Simulation summary

- otherwise hydrogen-saturated 2×1 silicon (001) surface, band of the antisymmetric Si-H stretch of SiH3 bonded to Si (one mode per cell) at the reacting site after the step Si2H6(g) → SiH3* + SiH3* (at neighbouring atoms of two dimers in one row (bare Si and bare Ge)), A_cell = 2.4 nm²: r²SCAN+rVV10 (remark: not checked against measurements; this method's intensities are noisy on Si and Ge, and weak ones by twofold or more; the product may have lower forms) IR band intensity per simulation cell (electric field along the surface normal) 18 km/mol
- TaReSi [P6̄2m], structure optimized with r2SCAN: DFT-r2SCAN average carrier speed at the Fermi level 2.99 ×10⁵ m/s
- gas-phase EI fragmentation CuCl(OH) + e⁻ → [Cu(OH)]⁺ + Cl + 2e⁻: r²SCAN-D4//ωB97X-D3(BJ) (remark: not checked against measurements) 0 K thermochemical threshold energy 12.78 eV
- PF₃ adlayer on Si-terminated MnP-type RhSi(011) (b < a < c), lateral cell area: 1.58 nm²: harmonic free energies on rev-vdW-DF2 (remark: not checked against measurements; rough, and ignores reactions) θeq(200 °C, 10 Pa PF₃) 0.0 per nm², θeq(300 °C, 10 Pa PF₃) 0.0 per nm², θeq(400 °C, 10 Pa PF₃) 0.0 per nm²
- Si dangling bond with three Si back-bonds in the near-interface region of Si(001) covered by Al₂O₃, 0.9 Å into the Si from interface 1, the upper (001) face of Si against Al2O3, total charge 0, reaction: Si-H + H2O → Si-OH + H2: r²SCAN+rVV10 + transition-state theory with a kT/h prefactor (remark: one path at one site in one model; a route with other bond changes is lower; not checked against measurements) log10 of the ZPE-corrected forward rate constant in s⁻¹ at 125 °C -5.4, log10 of the ZPE-corrected forward rate constant in s⁻¹ at 400 °C 2.3, log10 of the ZPE-corrected reverse rate constant in s⁻¹ at 125 °C -10.6, log10 of the ZPE-corrected reverse rate constant in s⁻¹ at 400 °C -0.7
- the gas-phase dissociation VF3 → VF2 + F: PBE0-D3(BJ)//ωB97X-D3(BJ) (remark: not checked against measurements) bond dissociation energy D_0 5.05 eV
- BCl₃/In₀.₅Ga₀.₅As(110) adsorption system with a bare substrate, undissociated, 0.69 molecules/nm²: ωB97M-V//r²SCAN+rVV10 (remark: the same calculation in r2SCAN+rVV10 missed its lab check; the alloy is an ordered stand-in) adsorption energy E_ads (negative = exothermic) -1.27 eV
- amorphous indium gallium zinc oxide with an atomic ratio of In:Ga:Zn = 5:1:3, Ga atom (bonded to 4 O at 1.83 to 1.87 Å), quenched sample no. 1, free of defects: LAK on r²SCAN geometries (remark: such values missed their lab check; a learned potential made the glass) ⁷¹Ga C_Q 16.9 MHz